Computed values

Formula, Symmetry, System, Theory, Result
RuGe2, Cmce, -, MACE-MPA-0 (machine-learned potential), shear modulus (Hill average) 35.51 GPa; Young's modulus (Hill average) 98.04 GPa; Poisson's ratio (Hill average) 0.380; longitudinal speed of sound in a polycrystal 4.740 km/s; transverse speed of sound in a polycrystal 2.083 km/s; elastic Debye temperature 274.1 K
ordered In0.5Ga0.5Bi, #123, biaxially strained by +3% in the (001) plane, DFT-PBE, volume 29.0 Å³ per atom